Calculated properties

r2SCAN+U gives Mn3NF3 (Pm-3m) an average volume per atom of 12 Å³/atom.
HSE06 predicts that SnGeTeS (R3m) has a calculated bandgap of 0.7 eV.
G0W0 from r2SCAN gives Na4CdTl3 (P-4m2) a τe at 2 eV (G₀W₀) of 8.0 fs, a mean free path for inelastic scattering of 2 eV electrons at the G0W0 level of 6.0 nm, a mean free path for inelastic scattering of 5 eV electrons at the G0W0 level of 1.6 nm, a τh at 2 eV (G₀W₀) of 3.8 fs and an inelastic mean free path (IMFP) of 2 eV holes from G₀W₀ of 1.9 nm.
r²SCAN gives kesterite-type Cu2ZnSiSe4 an incompressibility of 71 GPa.
HSE06 gives Pb7Sb2F20 (C2/m) a calculated smallest valence-to-conduction band separation at the same k-point of 5.87 eV and a calculated Eg (with SOC) of 5.40 eV.
r²SCAN gives LiCu3Ge2O6 (C2/m) an average volume per atom of 10 Å³/atom.
PBEsol predicts that Ti2Nb6B (Cmcm) has an average volume per atom of 16 Å³/atom.
r2SCAN+rVV10 gives K2CaHgSbAs (Pmc21) a net spin moment of 0.0 Bohr magnetons per atom.
r2SCAN+rVV10 gives Ba2SnSbN(11-20) (R3m) an E_vac − E_VBM of 3.2 eV.
r2SCAN+rVV10 gives the (11-1) surface of CdGa3SnP5 (P1) (remark: may be polar) an E_surf of 1.1 J/m².
r²SCAN gives Rb4SnO4 (P-43n) a calculated bandgap of 3.2 eV.
PBEsol gives Y4PtAu3Sn4 (P-43m) an enthalpy of formation of -1.0 eV/atom.
AMSET without the carriers' screening of phonons (r2SCAN's bands fitted to HSE06's, with spin-orbit coupling) gives SnP2 (P-421m) (temperature: 900, bands: hse06, carriers: holes, doping: 19) a hole POP scattering rate at 900 K (undoped crystal) of 32.1 per ps and a Seebeck coefficient calculated with AMSET at 900 K and a hole concentration of 10¹⁹ cm⁻³ of 424 μV K⁻¹.
r2SCAN+DMFT at 600 K with a fixed double counting, paramagnetic, with an assumed rate for phonons predicts that MnAg2 (Immm) (double counting: fixed, bands: r2scan, kelvin: 600) has a DMFT Seebeck coefficient at 600 K of 49 μV K⁻¹.
phonons alone in r2SCAN, at 300 K gives LiCa2C12As (P-3m1) an electron MFP at room temperature from r²SCAN of 29.1 nm.
Measurements on AlP (F-43m) find a smallest direct gap of 3.56 eV (300 K). Measurements on AlP (zincblende, F-43m) find a density of 2.42 g/cm³ (298 K). HSE06 predicts that wurtzite AlP (P63mc) has a calculated smallest valence-to-conduction band separation at the same k-point of 3.21 eV, a density of 2.34 g/cc and an energy above the lowest-energy combination of other phases of -563 meV atom⁻¹.